Simulation summary

Crystal & Symmetry & Case & Method & Average volume per atom [Å³ per atom] \\
\hline
ScFe2Ga4 & I4/mmm & at 4 GPa & DFT (PBEsol) & 14 \\
WVPd$_{4}$ & P4/mmm & - & PET-OMat-S (machine-learned potential) & 15 \\
SrB6 & Pm-3m & -2.25% uniaxial strain along [110] & DFT (r2SCAN) & 10 \\
Na$_{2}$GaH$_{5}$ & P4/mmm & - & SCAN & 12 \\